Q: What does RPBE ΔSCF on r²SCAN+rVV10 geometries give for a surface Ta atom (bonded to 5 N, and to Si of the adsorbate; 0.6 Å below the adsorbate-free surface's top heavy atom) beside intact adsorbed SiCl4 on bare cubic TaN(100), distorted (coverage 0.65 per nm²) (remark: its lab check passed, but had no case like this; the thin slab distorts; the surface is metastable, as it has a lower form; partly dissociated, with a bond stretched by over 18%; the slab is probably too thin, so it may be 0.4 eV off; at best metastable, as a reacted form is lower)?
A: The Ta 4f7/2 binding energy shift relative to the substrate peak is -0.19 eV.